First-principles data

* TiTa4W3 [P4/mmm], spin-orbit: if heavy: the Boltzmann equation for a metal (on r²SCAN's electron-phonon coupling, with PBEsol's spin-orbit correction) phonon-limited electrical resistivity at room temperature (r2SCAN, including any spin-orbit correction) 20.83 uOhm cm, phonon-limited resistivity along the most conductive direction at room temperature 16.75 uOhm cm, electrical resistivity anisotropy ratio (max/min) 2.42, electron MFP at room temperature (r²SCAN, incl. SOC correction if any) 3.8 nm, r2SCAN Drude scattering time τ of electrons at room temperature, including any SOC correction 6.3 fs, electrical resistivity of a square nanowire 8 nm wide at room temperature (r2SCAN, with any SOC correction) 23.0 uOhm cm
* rock-salt ScC [Fm-3m], spin-orbit: if heavy: phonons alone in r²SCAN, at 300 K phonon-limited electrical resistivity at room temperature (r2SCAN, including any spin-orbit correction) 11.18 uOhm cm, electron MFP at room temperature (r²SCAN, incl. SOC correction if any) 5.9 nm
* LaYPd4 [F-43m], spin-orbit: if heavy: phonons alone in r²SCAN, at 300 K phonon-limited electrical resistivity at room temperature (r2SCAN, including any spin-orbit correction) 59.14 uOhm cm, electron MFP at room temperature (r²SCAN, incl. SOC correction if any) 5.6 nm
* Ti2WGe2 [P4/mbm], spin-orbit: if heavy: the Boltzmann equation for a metal (on r²SCAN's electron-phonon coupling, with PBEsol's spin-orbit correction) phonon-limited electrical resistivity at room temperature (r2SCAN, including any spin-orbit correction) 65.34 uOhm cm, electrical resistivity due to phonon scattering at room temperature in the direction of highest conductivity (r²SCAN plus any spin-orbit coupling correction) 59.85 uOhm cm, r2SCAN electrical resistivity anisotropy ratio (max/min, including any SOC correction) 1.34, electron MFP at room temperature (r²SCAN, incl. SOC correction if any) 6.9 nm, Drude scattering time τ at room temperature 18.8 fs, electrical resistivity of a square nanowire 8 nm wide at room temperature (r2SCAN, with any SOC correction) 105.3 uOhm cm